With rev-vdW-DF2, we obtain for the reaction Ru(Me-amd)2(CO)2* → Ru(Me-amd)(CO)2* + Me-amd* on Ru(10-15) precovered with 5.9 CH3 per nm² (1.69 nm² cell, Me-amd: N,N'-dimethylacetamidinate) (remark: this method missed its lab check on clean surfaces' barriers; the layer rearranges into a higher form than its reference, and a lower one may exist; the search may have missed a lower arrangement of the layer) an energy barrier for the surface reaction from the adsorbed initial state of 0.12 eV, a transition-state energy referenced to the vapour-phase reactant of -1.90 eV and a TS energy shift, covered minus clean surface, gas-referenced of 3.63 eV.

Calculations on bilayer PtS2 in antiparallel alignment as it slides from the AbC AcB to the AbC BaC configuration (under a vertical pressure of 1 GPa, sites lettered from the bottom, anions in capitals) with optB86b-vdW (remark: not checked against measurements) yield a maximum shear stress along the interlayer sliding path of 770 MPa.

Calculations on the titanium interstitial in gallium arsenide GaAs (charge +2, spin 1, about C3v symmetry, nucleus: Ti with 4 Ga at 2.66 to 2.71 Å and 6 As at 2.79 to 2.87 Å, part of the defect and with the most spin) with DD-PBE0 on HSE06 geometries yield a spin-up minus spin-down electron count in the atom's Voronoi cell of 1.530 electrons.

Calculations on the surface reaction Co(CH2CHCH2)(CO)3(ads) → Co(CH2CHCH)(CO)3(ads) + H(ads) on Co/Si-terminated CoSi(100) initially covered with N(CH3)2 at 2.6 per nm² (1.56 nm² cell) with harmonic transition-state theory on optB88-vdW//rev-vdW-DF2 (remark: the same calculation in rev-vdW-DF2 missed its lab check on clean surfaces' barriers; an adsorbed state may be short-lived; may be too fast, as any rise to the separated fragments isn't counted) yield a log10(k_1/s⁻¹), forward step, T = 200 °C of 10.3, a log10(k_1/s⁻¹), forward step, T = 300 °C of 10.9 and a log10(k_1/s⁻¹), forward step, T = 400 °C of 11.3.

Calculations on a V_O–H complex near the o-HfO2(100)/a-SiO2 interface (0.3 Å into the orthorhombic HfO2 from interface 1) with HISS (remark: one site in one model; includes a wider rearrangement of the stack; the same calculation in HSE06 missed its lab check) yield a trap energy above the o-HfO2 valence band maximum, +1/-1 transition of 4.95 eV.

With transition-state theory on RPBE with r2SCAN+rVV10's prefactor, we obtain for a single F adatom on Zn(0001) (remark: the same calculation in r2SCAN+rVV10 missed its lab check on barriers; only a scale, as the barrier is under 3 kT) a per-path rate constant for hopping in the lowest-barrier direction at 100 °C of 2.3e+11 s⁻¹, a per-path rate constant for hopping in the lowest-barrier direction at 250 °C of 5.1e+11 s⁻¹ and a per-path rate constant for hopping in the lowest-barrier direction at 400 °C of 8e+11 s⁻¹.

With PBEsol, we obtain for nitrogen diffusion along the CSL heterointerface of Rh(111) and O-terminated low-quartz SiO2(0001) (matched at 13:4 surface cells, rotated by 13.9°, SiO2 strained by -1.5% and -1.5%) (remark: the same calculation in r2SCAN missed its lab check; an idealized interface; some host atoms leave their sites in the lowest form) a relative energy of interstitial N, referenced to the most stable N state there of 0.00 eV.

Calculations on layered perovskite Sr4Ti3O10 (Ruddlesden-Popper type) with Ba occupying 1 of the Sr sites in every 2 formula units (stress-free, space group Amm2, the ideal Ruddlesden-Popper cell's axes a ≤ b) with PBEsol on r2SCAN+rVV10 geometries (remark: not checked against measurements) yield an average titanium Born charge along a of 7.14 e, an avg. Ti Born effective charge (BEC, bb component) of 7.14 e, a ⟨Z*_cc⟩ of Ti of 6.17 e, an average oxygen Born charge along a of -3.14 e, an avg. O Born effective charge (BEC, bb component) of -3.14 e and a ⟨Z*_cc⟩ of O of -2.93 e.

With HISS, we obtain for the oxygen-tungsten pair (O_i–W_In) in indium gallium zinc oxide InGaZnO4 (space group P2/m) (with its cations ordered, on the In site with 6 O neighbours at a mean 2.19 Å, net spin 1 μB at charge +2 and 0 μB at charge +1, in a metastable form at charge +2) (remark: one charge is never the lowest (negative U); such values missed their lab check) a vertical transition energy for radiative electron capture, initial charge state +2 of 1.15 eV and a vertical valence-band-to-defect transition energy, initial charge +2 of 2.89 eV.

With RPBE//rev-vdW-DF2, we obtain for the reaction Rh(CH2CHCH2)(CO)2* → Rh(CH2CHCH2)(CO)* + CO* on Si-terminated MnP-type RhSi(011) (axes b < a < c) precovered with 3.8 N(CH3)2 per nm² (1.58 nm² cell) (remark: the reactant is unbound in this method, so this means little) an energy barrier for the surface reaction from the adsorbed initial state of 0.75 eV.

Calculations on a freestanding (0001) thin film (t = 0.79 nm) of Co (space group P63/mmc) (4 atomic layers, with 9.6 H atoms/nm² adsorbed in an ordered layer on the top face, 300 K, current along [1-100]) with PBEsol (remark: not checked against measurements) yield a conductance per unit width in the ballistic limit of 12.2 G₀/nm, a specific ballistic conductance G_b/A of 1.19 ×10¹⁵ S/m², a specific ballistic conductance (G/A) divided by its bulk value of 1.10, a σ/σ_bulk (same constant τ) of 1.02 and a majority-spin fraction of the ballistic conductance of 44 %.

Calculations on an In atom (bonded to 4 O; 2.88 Å from the defect) at interstitial H (charge -1; as H on metal; nearest metals Ga at 1.5 Å, Ga at 2.5 Å, Ga at 2.7 Å, In at 2.9 Å and In at 3.2 Å) in non-crystalline In–Ga–Zn oxide with [In]:[Ga]:[Zn] = 2:3:1 with LAK on r2SCAN geometries (remark: such values missed their lab check, which had only other elements; a learned potential made the glass; usually not the lowest form at this charge) yield an indium-115 quadrupolar coupling C_Q of 278 MHz.